DFT results

- oxygen interstitial defect in a-In-Zn-O, In/Zn = 1/5, averaged across sites: r2SCAN meta-GGA (remark: a learned potential made the glass; not checked against measurements; it may sooner change its charge at most sites; a lower hop is often missed) lowest single-hop barrier (charge -2, the spare oxide ion moves on) 1.12 eV, lowest single-hop barrier (charge 0, the O-O bond passes to another pair of O) 0.94 eV
- interstitial O in amorphous In-Zn oxide (In:Zn = 5:1), mean over 4 sites with 4 In around the defect's anion: HSE06 hybrid DFT (remark: a learned potential made the glass; not checked against measurements; it may sooner change its charge at most sites; a lower hop is often missed) lowest single-hop barrier (charge -2, the spare oxide ion moves on) 0.98 eV
- (N2)_i in a-InGaO (In:Ga = 1:5), averaged over sites lining the voids: r2SCAN meta-GGA (remark: a learned potential made the glass; not checked against measurements; a lower hop is often missed; one hop doesn't show how mobile it is) lowest single-hop diffusion barrier for N2 (q = 0) 1.97 eV
- V_O in amorphous In-Si-Zn-O (In:Si:Zn = 3:1:2 at. ratio), averaged over 3 O sites, each coordinated by 3 In: HSE06 hybrid DFT (remark: a learned potential made the glass; not checked against measurements) smallest single-jump barrier for the vacancy to move, charge +2 1.04 eV
- low-density amorphous InGaZnO4 (5.53 g/cm³) with one O atom replaced by F, averaged across sites: HSE06 hybrid DFT (remark: a learned potential made the glass; not checked against measurements; a lower hop is often missed; one hop doesn't show how mobile it is; the sites that gave a value needn't be typical) lowest single-hop migration barrier of F, charge +1 1.44 eV
- (O2)_i in a-GaZnO (Ga:Zn = 1:2), averaged over sites lining the voids: HISS (remark: a learned potential made the glass; not checked against measurements; it may sooner change its charge at most sites; a lower hop is often missed; one hop doesn't show how mobile it is; the sites that gave a value needn't be typical) lowest single-hop diffusion barrier for O2 (q = 0) 1.58 eV
- hydrogen interstitial defect in a-In-Sn-O, In/Sn = 9/1, mean over 9 sites with 3 In around the hydroxyl's O: HSE06 hybrid DFT (remark: a learned potential made the glass; not checked against measurements) minimum single-hop proton migration barrier to another O, q = +1 0.66 eV
- hydrogen interstitial defect in a-In-Sn-O, In/Sn = 5/1, mean over 8 sites with 3 In around the hydroxyl's O: HSE06 hybrid DFT (remark: a learned potential made the glass; not checked against measurements) minimum single-hop proton migration barrier to another O, q = +1 0.65 eV
- an interstitial O2 molecule in amorphous Ga-Zn oxide (Ga:Zn = 5:1), mean over sites beside voids: HSE06 hybrid DFT (remark: a learned potential made the glass; not checked against measurements; it may sooner change its charge at most sites; a lower hop is often missed; one hop doesn't show how mobile it is) lowest single-hop diffusion barrier for O2 (q = 0) 1.85 eV
- N2_i molecule in a-In-Ga-Zn-O at an In:Ga:Zn atomic ratio of 2:1:3, averaged over sites lining the voids: HSE06 hybrid DFT (remark: a learned potential made the glass; not checked against measurements; a lower hop is often missed; one hop doesn't show how mobile it is) lowest single-hop diffusion barrier for N2 (q = 0) 1.73 eV
- F_O defect in a-In-Ga-Zn-O with a cation ratio of In:Ga:Zn = 10:1:1, averaged across sites: DD-PBE0 (remark: a learned potential made the glass; not checked against measurements; a lower hop is often missed; one hop doesn't show how mobile it is; the sites that gave a value needn't be typical) lowest single-hop migration barrier of F, charge +1 1.75 eV
- molecular O2 interstitial defect in a-Ga2O3, averaged over sites lining the voids: HISS (remark: a learned potential made the glass; not checked against measurements; only 4 of 8 sites gave a value; it may sooner change its charge at most sites; a lower hop is often missed; one hop doesn't show how mobile it is; the sites that gave a value needn't be typical) lowest single-hop diffusion barrier for O2 (q = 0) 2.95 eV
- Cl_O in amorphous In-Zn oxide (In:Zn = 1:3), averaged across sites: HISS (remark: a learned potential made the glass; not checked against measurements; a lower hop is often missed; one hop doesn't show how mobile it is) lowest single-hop migration barrier of Cl, charge +1 2.02 eV
- oxygen vacancy in amorphous In–W–O (In:W = 5:1), averaged across sites: HISS (remark: a learned potential made the glass; not checked against measurements) smallest single-jump barrier for the vacancy to move, charge +2 0.67 eV
- interstitial O in amorphous In-Ga-Zn-O with an In:Ga:Zn atomic ratio of 2:1:1, averaged across sites: HISS (remark: a learned potential made the glass; not checked against measurements; it may sooner change its charge at most sites; a lower hop is often missed) lowest single-hop barrier (charge -2, the spare oxide ion moves on) 0.96 eV, lowest single-hop barrier (charge 0, the O-O bond passes to another pair of O) 1.71 eV
- oxygen vacancy in amorphous In–Mg–O (In:Mg = 5:1), averaged across sites: DD-PBE0 (remark: a learned potential made the glass; not checked against measurements) smallest single-jump barrier for the vacancy to move, charge +2 0.61 eV
- hydrogen interstitial defect in a-Ga-Sn-O, Ga/Sn = 1/1, averaged across sites: HISS (remark: a learned potential made the glass; not checked against measurements; in r2SCAN it would probably ionise first at some sites) lowest E_m for one H jump from metal to metal, charge -1 1.32 eV
- oxygen interstitial defect in a-In-Zn-O, In/Zn = 1/2, averaged across sites: HSE06 (relaxed in HSE06) (remark: a learned potential made the glass; not checked against measurements; it may sooner change its charge at most sites; a lower hop is often missed) lowest single-hop barrier (charge 0, the O-O bond passes to another pair of O) 1.47 eV
- fluorine interstitial defect in a-Ga-Zn-O, Ga/Zn = 1/5, averaged across sites: r2SCAN meta-GGA (remark: a learned potential made the glass; not checked against measurements; a lower hop is often missed; one hop doesn't show how mobile it is) lowest single-hop migration barrier of F, charge -1 0.77 eV
- F_O in amorphous In-Ga oxide (In:Ga = 3:1), averaged across sites: r2SCAN meta-GGA (remark: a learned potential made the glass; not checked against measurements; a lower hop is often missed; one hop doesn't show how mobile it is) lowest single-hop migration barrier of F, charge +1 1.75 eV
- interstitial H in amorphous In-Hf-Zn-O with an In:Hf:Zn atomic ratio of 3:1:2, mean over 3 sites in a 1 In + 1 Zn environment: HSE06 hybrid DFT (remark: a learned potential made the glass; not checked against measurements; in r2SCAN it would probably ionise first at some sites) lowest E_m for one H jump from metal to metal, charge -1 1.11 eV, min. single-hop energy barrier for hydroxyl formation from H bound to metal, charge state -1 0.81 eV
- H-occupied O vacancy in amorphous In-Hf oxide with In:Hf = 5:1, averaged over 3 sites surrounded by 3 In: HSE06 hybrid DFT (remark: a learned potential made the glass; not checked against measurements; in r2SCAN it would probably ionise first at some sites) min. single-hop energy barrier for hydroxyl formation from H bound to metal, charge state +1 1.10 eV